First-principles data

* BiPdGd (F-43m): r2SCAN+rVV10 C33 145 GPa, C44 42.0 GPa, C66 42.0 GPa
* TiBaSi3O9 (P-6c2): HSEsol C33 235 GPa, C44 61.8 GPa, C66 65.2 GPa
* rutile-type cobalt difluoride: MS2 C33 202 GPa, C44 36.6 GPa, C66 87.4 GPa
* face-centered cubic palladium: rev-vdW-DF2 C33 215 GPa, C44 71.2 GPa, C66 71.2 GPa; vs measured: C44 71.7 GPa (single crystal)
* awaruite (Ni3Fe): LDA C33 349 GPa, C44 159 GPa, C66 159 GPa; vs measured: C44 124 GPa (298 K)
* hcp Zn (P63/mmc): vdW-DF-cx C33 70.0 GPa, C44 36.7 GPa, C66 72.6 GPa; vs measured: C33 61 GPa (hcp), C44 39.6 GPa (hcp (Mg type), single crystal), C66 67 GPa (hcp, single crystal, from (c11-c12)/2)
* ammonium chloride phase III: RPBE C33 35.9 GPa, C44 2.7 GPa, C66 2.7 GPa
* Pb3Bi2S6 (Cmcm): MS2 C33 93.0 GPa, C44 0.7 GPa, C66 38.7 GPa